Computed values

- the first transition state in the aqueous cleavage of the Ge-O bond of GeH(SiH3)2-OH (a cluster model of SiGe) by HF, 3 further explicit waters, etchant at 1 mol/L, associative path; at this point: Ge-F forms and 4 H transfers: B3LYP-D4/C-PCM Ge-O distance (bond to the leaving group) 1.957 Å, magnitude of the imaginary frequency 470 cm-1, Ge-F distance (forming bond) 2.260 Å, angle between the forming bond and the bond to the leaving group 170 degrees
- the second transition state in the aqueous cleavage of the Ge-O bond of GeF3-OSi(OH)3 (a cluster model of a silicate of Ge) by acid hydrolysis with H3O⁺, 3 further explicit waters, etchant at 1 mol/L, associative path; at this point: Ge-O forms: B3LYP-D4/C-PCM Ge-O distance (bond to the leaving group) 1.756 Å, magnitude of the imaginary frequency 77 cm-1, Ge-O distance (forming bond) 3.122 Å, angle between the forming bond and the bond to the leaving group 74 degrees
- second transition state for cleavage of the Ge–O bond in the GeO₂ cluster model Ge(OH)₃-OGe(OH)₃ by HF₂⁻ in water, 4 further explicit waters, etchant at 1 mol/L, associative path; at this point: H transfer: B3LYP-D4/C-PCM Ge-O distance (bond to the leaving group) 1.970 Å, magnitude of the imaginary frequency 388 cm-1
- first intermediate on the H₃O⁺ acid-hydrolysis route for aqueous cleavage of the Ge–O bond of Ge(OGeH₃)₂(OH)–OGeH₃ (cluster model of GeO₂), 3 further explicit waters, etchant at 1 mol/L, associative path; at this point: adduct: B3LYP-D4/C-PCM Ge-O distance (bond to the leaving group) 1.957 Å
- INT2 structure on the aqueous-phase pathway for Ge–O scission of Ge(OGeH₃)(OH)₂-OGeH₃ (a molecular model of GeO₂) by the HF₂⁻ anion, 3 further explicit waters, etchant at 1 mol/L, associative path; at this point: adduct: B3LYP-D4/C-PCM Ge-O distance (bond to the leaving group) 2.016 Å, Ge-F distance (new bond) 1.839 Å, angle between the new bond and the bond to the leaving group 179 degrees
- first TS on the Ge–O cleavage pathway for water attack on the SiGe model cluster GeH₂(SiH₃)-OH in aqueous solution, 3 further explicit waters, in pure water, associative path; at this point: Ge-O forms and 2 H transfers: B3LYP-D4/C-PCM Ge-O distance (bond to the leaving group) 2.097 Å, magnitude of the imaginary frequency 330 cm-1, Ge-O distance (forming bond) 2.238 Å, angle between the forming bond and the bond to the leaving group 173 degrees